At the r2SCAN+rVV10 level, the band of the antisymmetric Ge-H stretch of GeH3 bonded to Ge (2 modes per cell) at the reacting site after the step Ge2H6(g) → Ge2H5* + H* (at the two atoms of one dimer (bare Si and bare Ge)) on otherwise hydrogen-saturated 2×1 silicon (001) surface (simulation cell of 2.4 nm²) (remark: the product may have lower forms) shows an intensity-weighted mean harmonic frequency of 2148 1/cm, a Morse estimate of the anharmonic vibrational wave number of 2071 1/cm and an ω_harm (D in place of H) of 1531 1/cm.
At the harmonic transition-state theory on rev-vdW-DF2 level, SiCl4* → SiCl3* + Cl* on F-precovered, Si-terminated Mo3Si(110) (14.8 F/nm²) (A = 1.35 nm²) (remark: this method missed its lab check on clean surfaces' barriers; the surface itself rearranges; the layer has a lower arrangement that the search missed; the barrier may be too high, as the path starts above the reactants' lowest state; the layer rearranges into a higher form than its reference, and a lower one may exist; may include a further rebuilding of the surface; no saddle was found on the path) shows a log10 kf(200 °C) in s⁻¹ of -11.2, a log10 kf(300 °C) in s⁻¹ of -7.0 and a log10 kf(400 °C) in s⁻¹ of -4.0.
According to HSE06 on r2SCAN geometries, a Zn atom (bonded to 4 O; 3.63 Å from the defect) at interstitial H (charge +1; as a hydroxyl; nearest metals Zn at 2.4 Å, Zn at 2.5 Å, In at 2.6 Å, In at 2.9 Å and Zn at 2.9 Å) in amorphous In-Zn oxide (In:Zn = 1:3) (remark: such values missed their lab check; a learned potential made the glass; includes a lasting rearrangement of the glass) has a ⁶⁷Zn NQCC (C_Q) of 17.6 MHz.
According to PBEsol on rescaled r2SCAN geometries, an extra N atom in amorphous W4N (in one cell, at the highest saddle of the easiest endless path, with nearby atoms W 1.96, W 2.00, W 2.04, W 2.12 Å away, without zero-point energy) (remark: not checked against measurements; exchange with the host's own atoms wasn't searched, and may be easier; for H in metallic glasses such barriers are mostly above the measured ones; a learned potential made the glass) has a permeability activation energy EΦ per atom referenced to N2(g) of 0.17 eV and an activation energy for diffusion Qd of 1.74 eV.
According to DFT-r2SCAN, an O atom (bonded to 3 Ga; 2.80 Å from the defect) at interstitial H (charge -1; as H on metal; nearest metals Ga at 1.6 Å, Zn at 1.9 Å, Ga at 3.0 Å, Ga at 3.2 Å and Ga at 3.2 Å) in amorphous Ga-Zn oxide (Ga:Zn = 5:1) (remark: not checked against measurements; a learned potential made the glass; usually not the lowest form at this charge; without the cell's charged background, about 0.2 eV higher per unit of positive charge; with the core hole its sign may differ) has a ΔEB(O 1s, initial state) with respect to the pristine-film O average of 0.38 eV and an initial-state ΔBE(O 1s) vs. the same atom without the defect of 0.00 eV.
At the BEEF-vdW on rescaled rev-vdW-DF2 geometries level, a single tungsten atom substituted into the ruthenium lattice 4.4 Å beneath the (10-11) face (remark: the same calculation in rev-vdW-DF2 missed its lab check on pure metals) shows an E_f(W_Ru) with respect to solid W and Ru of -0.26 eV.
According to ωB97M-V/SMD//B3LYP-D4, the hydrolysis of the Si-Si bond in SiF3-SiH2SiH3 (a cluster model of silicon) in aqueous solution (3 additional explicit water molecules, pure water, associative mechanism) (remark: this method missed its lab check) has an effective activation Gibbs energy at 25 °C (maximum rise above the lowest preceding minimum, reactants included) of 86.1 kJ/mol and a common logarithm of the transition-state theory (TST) rate per bond per second in pure water at 25 °C of -2.3.
According to RPBE//rev-vdW-DF2, *CH3OH → *CH2OH + *H on Ir(111) predosed with oxygen to 9.7 atoms nm⁻² (A = 1.03 nm²) (remark: the barrier may be too high, as the path starts above the reactants' lowest state; the layer rearranges into a higher form than its reference, and a lower one may exist; the search may have missed a lower arrangement of the layer) has an apparent activation barrier, referenced to the gas-phase reactant of 1.53 eV and a transition-state destabilization relative to the clean surface, both energies referenced to the gas (positive = less stable) of 0.83 eV.
According to r2SCAN+rVV10, the reaction O-H* + ZnEt2 → O-ZnEt* + C2H6 (first ligand exchange) on hydroxylated rutile SnO2(110), with 4.7 terminal OH and 4.7 bridging OH per nm² (1.29 nm² cell) (remark: sensitive to the slab's thickness) has a TS distance between the H and C atoms that become bonded of 1.53 angstrom, a TS distance between the Zn and O atoms that become bonded of 2.08 angstrom, a transition-state interatomic distance of the O–H bond broken in the reaction of 1.14 angstrom, a transition-state interatomic distance of the Zn–C bond broken in the reaction of 2.12 angstrom and a lower bound on the TS imaginary frequency of 720 1/cm.
According to r2SCAN with HSE06 band edges + a polaron self-interaction correction, K on Hf's site in HfZrO4 (Cmmm) (remark: such peaks were too low in GaN) has a photoluminescence peak energy for radiative recombination of a conduction-band electron with the defect in charge state -2 of 2.73 eV.
At the LAK on r2SCAN geometries level, a Zn atom (bonded to 4 O; 3.71 Å from the defect) at interstitial H (charge +1; as a hydroxyl; nearest metals In at 2.6 Å, In at 2.6 Å, Ga at 2.6 Å, Ga at 2.7 Å and In at 3.0 Å) in amorphous mixed oxide of indium, gallium and zinc in the atomic proportions 3:2:1 (remark: such values missed their lab check; a learned potential made the glass) shows a ⁶⁷Zn NQCC (C_Q) of 17.8 MHz.
At the PBE0-D3(BJ)//ωB97X-D3(BJ) level, gaseous Cr(CO)5(PH3) (name: pentacarbonyl(phosphine)chromium) (remark: not checked against measurements; the double hybrid and the other functionals disagree) shows a vertical IE of 8.00 eV and an adiabatic ionization energy (AIE) of 7.67 eV.
According to rev-vdW-DF2, a 3-layer stack of WS2 in AbA CaC AcA stacking (sites lettered from the bottom, anions in capitals) (remark: not checked against measurements; this method probably binds layers somewhat too strongly) has a binding energy per pair of adjacent layers of 22.60 meV/Å^2.
According to harmonic transition-state theory on r2SCAN+rVV10//rev-vdW-DF2, NH2* + O* ⟶ NH* + OH* on the mixed Sc-Si termination of ScSi(010) with axes c < a < b (remark: the same calculation in rev-vdW-DF2 missed its lab check on barriers) has a log₁₀(k1/s⁻¹), forward step, per site with θ = 1 for each adsorbed reactant, T = 200 °C of 1.4, a log₁₀(k1/s⁻¹), forward step, per site with θ = 1 for each adsorbed reactant, T = 300 °C of 3.4, a log₁₀(k1/s⁻¹), forward step, per site with θ = 1 for each adsorbed reactant, T = 400 °C of 4.8 and a log10 of the backward rate constant in site⁻¹ s⁻¹ at 300 °C and unit coverages of 9.4.
At the DFT-PBEsol level, Ge-segregated Mo(110)/Ru(0001) coincidence interface (Γ = 1/1.05 atoms/nm², 15:16 interface supercell, twisted by 24.7°, Ru lattice strained 3% and 0.9%) (remark: the same calculation in r2SCAN missed its lab check; an idealized interface, with no sites tried inside the Ru) shows a change in Griffith work of interfacial separation per solute atom (Rice-Wang, negative if embrittling), solute on the molybdenum fracture surface of -1.01 eV.
At the LAK ΔSCF on r2SCAN geometries level, a Hf atom (bonded to 6 O at 2.05 to 2.26 Å and 1 N at 2.09 Å; bonded to the added N; 3.2 Å into the monoclinic HfO2(010) from the electrode's outer plane) at N on O's site (1.7 Å into the monoclinic HfO2(010) from the electrode's outer plane) in a stack of (010)-oriented monoclinic HfO2 between (110)-oriented molybdenum electrodes with an additional 5.6 oxygen atoms per square nanometre (remark: atoms' shifts narrowly missed their lab check; one small model of the interface; the frozen core made Hf's shifts 21% too large in test molecules) shows a Hf 4f core-level shift relative to the same atom in the defect-free structure of -0.37 eV.
At the DFT-PBEsol level, the band of the C-H stretch of CH bonded to two C and Mo (the lower in wavenumber of 2 such; one mode per cell) at the reacting site after the step aniline → NHPh* + H* (aniline dissociates at a bond to H) on clean Mo(110) surface (simulation cell of 1.1 nm²) (remark: the product may have lower forms) shows a d_avg of the bonds involved in the stretching mode of 1.109 angstrom.
According to HSE06 ΔSCF on r2SCAN+rVV10 geometries, an O atom (in CH3O; bonded to C, and to 2 In of the surface) of the adsorbed product of the step OH* + MeOH → OMe* + H2O on hydroxylated bixbyite In2O3(111) substrate with 3.4 × 10¹⁴ bridging OH groups/cm² (adsorbed at a surface density of 0.56 × 10¹⁴ per cm²) (remark: not checked against measurements; the product may have lower forms) has an O 1s core-electron binding energy shift (ΔCEBE) relative to O bonded to H and C in an isolated methanol molecule of -4.06 eV.
According to collision-limit rate theory on CCSD(T)//ωB97X-D3(BJ), the homogeneous gas reaction in which RhH(CO)3 oxidatively adds GeH4 to afford RhH2(GeH3)(CO)3 (remark: the same calculation in ωB97M-V missed its lab check on rates; no saddle was found, and the real rate may be far lower; may be far slower at low pressure) has an upper-bound log₁₀[k∞(100 °C)/(cm³ molec⁻¹ s⁻¹)] of -9.5, an upper-bound log₁₀[k∞(200 °C)/(cm³ molec⁻¹ s⁻¹)] of -9.5, an upper-bound log₁₀[k∞(300 °C)/(cm³ molec⁻¹ s⁻¹)] of -9.4 and an upper-bound log₁₀[k∞(400 °C)/(cm³ molec⁻¹ s⁻¹)] of -9.4.
According to DFT-HSE06, carbon incorporated on the silicon sublattice adjacent to a vacant oxygen site (CSi–VO) in α-quartz SiO2 (P3221, #154) (net spin moment: 1 μB for charge -1, 0 μB for charge -2) (remark: it has rearranged away from the named sites) has a mass-weighted displacement ΔQ between charge states -1 and -2 of 3.33 amu^½ Å and a largest atomic displacement between the -1 and -2 charge states of 0.27 angstrom.
At the DFT-r2SCAN level, an O atom (bonded to 3 Ga; 3.63 Å from the defect) at interstitial H (charge +1; as a hydroxyl; nearest metals Ga at 2.4 Å, Zn at 2.6 Å, Zn at 2.6 Å, Ga at 2.6 Å and Zn at 2.7 Å) in amorphous Ga-Zn oxide (Ga:Zn = 1:1) (remark: such values missed their lab check; a learned potential made the glass) shows a C_Q(¹⁷O) of 6.40 MHz and an electric field gradient asymmetry parameter of 0.56.
According to HSE06-D3(BJ)//r2SCAN+rVV10, the etch step (*Ge)GeF3 + HF(g) → *GeH + GeF4(g) (HF breaking the last Ge-Ge back bond; once the site has reacted with 2 F2) on (110) surface of germanium with every outermost atom terminated by a single fluorine atom (in-plane cell area of 1.36 nm²) (remark: its k-points omit Γ, so the gap may be too wide; may include the relief of strain in an etched pit; other bonds change too) has a theoretical thin-slab E_gap incl. surface states after reaction and desorption of any volatile product of 2.41 eV, an E_HOMO − E_vac of the slab (after the step, any gaseous product desorbed) of -7.83 eV and a lowest unoccupied energy level of the slab relative to vacuum after the reaction step and removal of any gaseous product of -5.42 eV.
According to DFT-HSE06, magnesium incorporated on the silicon sublattice adjacent to antisite silicon on the carbon sublattice (MgSi–SiC) in 4H-SiC (P63mc, #186) (4H polytype, charge +1, spin 1/2, on the hexagonal site of Si and the quasi-cubic site of C, about Cs symmetry, nucleus: C with 3 Si at 1.87 to 1.99 Å and 1 Mg at 2.14 Å, 2.33 Å from the atom with the most spin, mean of 2 alike) (remark: this charge is never the stable one) has an A(¹³C) principal value (smallest in magnitude) of 31.7 MHz, a principal ¹³C hyperfine coupling constant of intermediate magnitude of 31.9 MHz, an A(¹³C) principal value (largest in magnitude) of 52.6 MHz and a part of the ¹³C hyperfine constant a_iso due to core-electron spin polarization of -7.36 MHz.
According to PBEsol on HSE06 geometries, aluminum incorporated on the gallium sublattice adjacent to iron incorporated on the gallium sublattice (AlGa–FeGa) in beta-Ga2O3 (C2/m, #12) (charge 0, spin 5/2, on the Ga site with 6 O at a mean 2.00 Å and the Ga site with 6 O at a mean 2.00 Å, about C1 symmetry, nucleus: Al with 6 O at 1.89 to 2.00 Å, part of the defect, 3.03 Å from the atom with the most spin) (remark: the isotropic part lacks core polarization) has a ²⁷Al Fermi contact coupling A_iso of 1.90 MHz and a ²⁷Al dipolar hyperfine coupling b (A∥ = a_iso + 2b) of 0.73 MHz.